Simulation summary

compound	space group	system	theory	remark	result
CoNi	P-3m1, trigonal	neutral antisite Co on the Ni sublattice, 36-atom cell, Ni-rich	SevenNet-0 (machine-learned potential)	-	defect formation energy -0.08 eV
La5Ag3	P4/mmm	(110) surface, 13.3 Å film	vdW-DF2	doubtful: it includes the strain energy of another functional's geometry	surface energy 0.80 J/m2
MgZn2S2Te	P3m1, trigonal	neutral antisite Mg on the Zn sublattice (next to 1 S and 3 Te), 54-atom cell, from the pure elements	AM05	doubtful: it includes the strain energy of another functional's geometry	defect formation energy -0.74 eV
HfRuGa	P-62m, hexagonal	(10-10) surface, 18.2 Å film	r2SCAN meta-GGA	-	surface energy 2.50 J/m2